At the DFT-r2SCAN level, CaCu$_{2}$Li$_{3}$ (#65) shows a crystal density of 2.92 g/cm³, a cohesive energy (E$_{coh}$) of 2.39 eV atom⁻¹ and an electronic DOS g(E$_{F}$) of 0.45 per eV per atom. According to r2SCAN+rVV10, BrNZn$_{2}$ (#33) has a crystal density of 5.29 g/cm³, an energy above the convex hull of competing phases of -101 meV atom⁻¹ and a cohesive energy (E$_{coh}$) of 2.93 eV atom⁻¹. According to DFT-PBEsol, NbOs (#123) has a crystal density of 14.92 g/cm³ and an electronic DOS g(E$_{F}$) of 1.04 per eV per atom. At the DFT-r2SCAN level, BaCa3Zr4O12 (R-3) shows a crystal density of 5.02 g/cm³ and a cohesive energy (E$_{coh}$) of 6.83 eV atom⁻¹. According to DFT-PBE, Al$_{2}$IrSc (#225) has a crystal density of 7.74 g/cm³, an energy above the convex hull of competing phases of 148 meV atom⁻¹, a cohesive energy (E$_{coh}$) of 5.28 eV atom⁻¹ and an electronic DOS g(E$_{F}$) of 0.39 per eV per atom. According to DFT-r2SCAN, IrRh (#227) has a crystal density of 17.55 g/cm³, an energy above the convex hull of competing phases of 3 meV atom⁻¹, a cohesive energy (E$_{coh}$) of 6.31 eV atom⁻¹ and an electronic DOS g(E$_{F}$) of 1.08 per eV per atom. According to DFT-r2SCAN, La2Mg3Zn (P63/mmc) has a crystal density of 4.44 g/cm³, a cohesive energy (E$_{coh}$) of 2.58 eV atom⁻¹ and an electronic DOS g(E$_{F}$) of 0.863 per eV per atom. According to DFT-r2SCAN, Bi$_{2}$Ni (#12) has a crystal density of 10.94 g/cm³, an energy above the convex hull of competing phases of 21 meV atom⁻¹, a cohesive energy (E$_{coh}$) of 3.05 eV atom⁻¹ and an electronic DOS g(E$_{F}$) of 0.46 per eV per atom. According to DFT-r2SCAN, Ba2Sr2Sb2O (I4/mmm) has a crystal density of 5.07 g/cm³ and a cohesive energy (E$_{coh}$) of 4.09 eV atom⁻¹. Measurements on TaGe2 (CrSi2 type, P6222) find a density of 11.28 g/cm³ (pycnometric). At the r2SCAN+rVV10 level, TaGe2 (Pnma) shows a crystal density of 10.82 g/cm³, an energy above the convex hull of competing phases of 57 meV atom⁻¹, a cohesive energy (E$_{coh}$) of 5.67 eV atom⁻¹ and an electronic DOS g(E$_{F}$) of 0.40 per eV per atom. At the DFT-r2SCAN level, HN$_{2}$Ti$_{3}$ (#160) shows a crystal density of 4.99 g/cm³, an energy above the convex hull of competing phases of -1 meV atom⁻¹, a cohesive energy (E$_{coh}$) of 5.85 eV atom⁻¹ and an electronic DOS g(E$_{F}$) of 0.26 per eV per atom. According to r2SCAN+rVV10, CrCsF$_{6}$ (#148) has a crystal density of 3.91 g/cm³, an energy above the convex hull of competing phases of -67 meV atom⁻¹ and a cohesive energy (E$_{coh}$) of 3.98 eV atom⁻¹. According to DFT-r2SCAN, Na2Ba2UO2S4 (P-1) has a crystal density of 4.63 g/cm³, an energy above the convex hull of competing phases of -37 meV atom⁻¹ and a cohesive energy (E$_{coh}$) of 4.98 eV atom⁻¹. At the DFT-r2SCAN level, CrCuS$_{2}$ (#160) shows a crystal density of 4.57 g/cm³, an energy above the convex hull of competing phases of 10 meV atom⁻¹ and a cohesive energy (E$_{coh}$) of 4.09 eV atom⁻¹. At the DFT-r2SCAN level, ScRh4Ir (Cmmm) shows a crystal density of 12.37 g/cm³, a cohesive energy (E$_{coh}$) of 5.91 eV atom⁻¹ and an electronic DOS g(E$_{F}$) of 0.884 per eV per atom. According to r2SCAN+rVV10, Ga$_{2}$Zr (#65) has a crystal density of 7.29 g/cm³, an energy above the convex hull of competing phases of 28 meV atom⁻¹, a cohesive energy (E$_{coh}$) of 4.65 eV atom⁻¹ and an electronic DOS g(E$_{F}$) of 0.30 per eV per atom. At the DFT-r2SCAN level, BaGaHSn (#156) shows a crystal density of 5.59 g/cm³, an energy above the convex hull of competing phases of -16 meV atom⁻¹ and a cohesive energy (E$_{coh}$) of 3.24 eV atom⁻¹. At the DFT-r2SCAN level, Cl$_{2}$I$_{2}$La$_{3}$O$_{12}$Y (#1) shows a crystal density of 5.34 g/cm³, an energy above the convex hull of competing phases of 45 meV atom⁻¹ and a cohesive energy (E$_{coh}$) of 4.90 eV atom⁻¹. In experiments on NaSb (P21/c), the density is 4.03 g/cm³ (monoclinic, calculated from crystal structure). According to DFT-r2SCAN, NaSb (#14) has a crystal density of 4.03 g/cm³, an energy above the convex hull of competing phases of -32 meV atom⁻¹ and a cohesive energy (E$_{coh}$) of 2.27 eV atom⁻¹. According to DFT-PBEsol, ordered SrCd$_{0.5}$Zn$_{1.5}$ (#187) has a crystal density of 5.32 g/cm³ and an electronic DOS g(E$_{F}$) of 0.72 per eV per atom. According to DFT-r2SCAN, Tl3VO4 (Imm2) has a crystal density of 7.68 g/cm³, an energy above the convex hull of competing phases of -35 meV atom⁻¹ and a cohesive energy (E$_{coh}$) of 4.46 eV atom⁻¹. According to DFT-r2SCAN, KNa2Ag2Cl5 (I4/mmm) has a crystal density of 3.40 g/cm³ and a cohesive energy (E$_{coh}$) of 3.03 eV atom⁻¹. At the DFT-PBEsol level, As$_{3}$KNi$_{3}$OY (#129) shows a crystal density of 5.81 g/cm³ and an electronic DOS g(E$_{F}$) of 0.51 per eV per atom. At the DFT-r2SCAN level, Cs2PbF4 (I4/mmm) shows a crystal density of 5.26 g/cm³, an energy above the convex hull of competing phases of 12 meV atom⁻¹ and a cohesive energy (E$_{coh}$) of 3.84 eV atom⁻¹.